the reaction OC(O)CFO* → CFC(O)O* + O* on Ir(100) by rev-vdW-DF2 (remark: not checked against measurements) -> reaction energy at infinite separation of the adsorbed species -0.41 eV
reaction Ta(NH2)Cp(CO)2* → TaCp(CO)2* + NH2* on N-terminated ε-TaN(10-11) by RPBE//rev-vdW-DF2 (remark: this method puts whole depositions too far uphill; a pose with a barely broken bond is lower) -> reaction energy at infinite separation of the adsorbed species -0.86 eV